Simulation summary

HfO2/SiO2 on Si(001), O atom (bonded to 4 Hf at 2.11 to 2.33 Å; 1.9 Å into the amorphous HfO2 from the SiO2/HfO2 interface nearest the channel's upper face) in a stack
functional: r2SCAN ΔSCF on HSE06 geometries
remark: atoms' shifts narrowly missed their lab check; one small model of the interface; includes this model's interface dipole
core-level O 1s binding-energy shift (relative to the mean line inside the amorphous SiO2 on the channel's upper face): -1.24 eV

Si<sub>4</sub>O<sub>5</sub>N<sub>2</sub> on (001) silicon, O atom (bonded to 2 Si at 1.59 to 1.76 Å with an angle of 162°; 2.2 Å from the defect's centre; 2.5 Å into the amorphous Si4O5N2 from the interface) at interstitial H (charge -1; 4.2 Å into the amorphous Si4O5N2 from the interface) in a stack
functional: PBEsol ΔSCF on HSE06 geometries
remark: atoms' shifts narrowly missed their lab check; one small model of the interface
core-level O 1s binding-energy shift (relative to the same atom without the defect): -1.81 eV
initial-state part of the O 1s shift (relative to the same atom without the defect): -1.72 eV
final-state (screening) part of the O 1s shift (relative to the same atom without the defect): -0.09 eV

amorphous indium gallium zinc oxide with an atomic ratio of In:Ga:Zn = 1:1:4, O atom (neighbours Zn at 1.93 Å (which has 4 O), Zn at 1.96 Å (4 O), Zn at 1.98 Å (3 O), Zn at 2.01 Å (4 O); 2.6 Å from the defect) at an O vacancy holding one H (charge +1; as H on metal; the missing O was bonded to 1 In and 3 Zn; nearest metals Zn at 1.7 Å, Zn at 1.9 Å, In at 2.2 Å, Zn at 2.5 Å and Ga at 3.6 Å)
functional: r2SCAN ΔSCF
remark: not checked against measurements; a learned potential made the glass; without the cell's charged background, about 0.2 eV higher per unit of positive charge
core-level O 1s binding-energy shift (relative to its element's mean in the defect-free film): 0.12 eV

amorphous InGaZnO4 (cooled at 270 K/ps), O atom (neighbours Ga at 1.85 Å (which has 4 O), Ga at 1.85 Å (4 O), In at 2.26 Å (5 O); 2.37 Å from the defect) at an O vacancy (charge +2; the missing O was bonded to 2 Ga and 1 Zn; nearest metals Ga at 2.1 Å, Ga at 2.7 Å, Zn at 2.7 Å, Ga at 3.4 Å and Zn at 3.9 Å)
functional: LAK ΔSCF on r2SCAN geometries
remark: not checked against measurements; a learned potential made the glass; without the cell's charged background, about 0.2 eV higher per unit of positive charge
core-level O 1s binding-energy shift (relative to its element's mean in the defect-free film): 1.03 eV

SiO2 on diamond(111), O atom (bonded to 2 Si at 1.62 Å with an angle of 169°; 5.1 Å into the amorphous SiO2 from the interface) in a stack
functional: PBEsol ΔSCF on HSE06 geometries
remark: atoms' shifts narrowly missed their lab check; one small model of the interface
core-level O 1s binding-energy shift (relative to the mean line inside the amorphous SiO2): 0.13 eV
initial-state part of the O 1s shift (relative to the mean line inside the amorphous SiO2): 0.16 eV
final-state (screening) part of the O 1s shift (relative to the mean line inside the amorphous SiO2): -0.03 eV

Ir(111) (clean surface), O atom (bonded to O, and to Ir of the surface; one of 2 alike) of intact adsorbed O3, areal coverage of 0.98 per square nanometer
functional: r2SCAN ΔSCF on r2SCAN+rVV10 geometries
remark: not checked against measurements; at best metastable, as a reacted form is lower
core-level O 1s binding-energy shift (relative to O bonded to O in gaseous O3, after adding the adsorbate-free surface's work function): -5.62 eV
initial-state part of the O 1s shift (relative to O bonded to O in gaseous O3, after adding the adsorbate-free surface's work function): -0.78 eV
final-state (screening) part of the O 1s shift (relative to O bonded to O in gaseous O3, after adding the adsorbate-free surface's work function): -4.84 eV

amorphous indium gallium zinc oxide with an atomic ratio of In:Ga:Zn = 3:2:1, O atom (neighbours In at 2.03 Å (which has 5 O), In at 2.07 Å (6 O), In at 2.09 Å (5 O)), pristine, quenched model 1
functional: HSE06 ΔSCF on r2SCAN geometries
remark: not checked against measurements; a learned potential made the glass
core-level O 1s binding-energy shift (relative to its element's mean in the defect-free film): -0.42 eV

amorphous SiO2 on amorphous InGaZnO4 (model 2), O atom (bonded to 1 Si at 1.65 Å and 2 Zn at 1.87 to 2.08 Å; 0.1 Å into the amorphous InGaZnO4 from the interface) in a stack
functional: HSE06 ΔSCF
remark: atoms' shifts narrowly missed their lab check; one small model of the interface
core-level O 1s binding-energy shift (relative to the mean line inside the amorphous InGaZnO4): 1.48 eV